Calculated properties

When AcGaGe (Imma) is calculated with r²SCAN, the theoretical density is 7.93 g/cm³, the cohesive energy is 4.19 eV per atom and the electronic DOS g(EF) is 0.253 per eV per atom.

We ran r²SCAN on K2NaInO3 (Cmme) and found that its theoretical density is 3.42 g/cm³, its E_compound − E_competing phases is 38 meV/atom and its cohesive energy is 3.53 eV per atom.

When antiperovskite La3InO (Pm-3m) is calculated with PBE, the theoretical density is 6.88 g/cm³, the E_compound − E_competing phases is -53 meV/atom, the cohesive energy is 5.05 eV per atom and the electronic DOS g(EF) is 0.57 per eV per atom.

When ReRh2Ir (P3m1) is calculated with r²SCAN, the theoretical density is 17.20 g/cm³, the cohesive energy is 6.52 eV per atom and the electronic DOS g(EF) is 0.986 per eV per atom.

When Ca4O3(OH)2 (P-3m1) is calculated with r²SCAN+rVV10, the theoretical density is 3.02 g/cm³, the E_compound − E_competing phases is 11 meV/atom and the cohesive energy is 5.24 eV per atom.

We ran PBEsol on Rh8Cu3Sn6 (R-3) and found that its theoretical density is 10.72 g/cm³ and its electronic DOS g(EF) is 0.44 per eV per atom.

When La3ZnO5Cl (P4/nmm) is calculated with r²SCAN, the theoretical density is 6.15 g/cm³, the E_compound − E_competing phases is 50 meV/atom and the cohesive energy is 6.05 eV per atom.

When TcCoAl4 (F222) is calculated with r²SCAN, the theoretical density is 5.45 g/cm³, the E_compound − E_competing phases is 42 meV/atom and the cohesive energy is 4.69 eV per atom.